Computed values

A vacancy of Si next to a vacancy of Si in diamond cubic Si (Fd-3m) (charge -1, spin 1/2, about Cs symmetry, nucleus: Si with 3 Si at 2.36 to 2.40 Å, 3.58 Å from the atom with the most spin, mean of 2 alike) was studied in HSE06 (remark: the ground state is unsure; may not be the lowest state of this charge; may be spin-contaminated; not the lowest state that a search found; the isotropic part lacks core polarization), where its A_iso(²⁹Si) equals -389 MHz and its ²⁹Si dipolar hyperfine coupling T (A∥ = a_iso + 2T) equals -20.4 MHz.